Simulation summary

At the r²SCAN+SOC level, ZrAu₂(100) surface [I4/mmm] (7.1-Å-thick slab) shows a density of states within about 0.2 eV of the Fermi level of 0.753 states/eV per atom.
At the HSE06 level, Pb₆Sn₄S₆Te₃Se [Cm] (remark: doubtful: it includes the strain energy of another functional's geometry) shows an energy of mixing from Pb3Sn2S3Se2 and Pb3Sn2S3Te2 in the R3m structure of 2.812 meV/atom.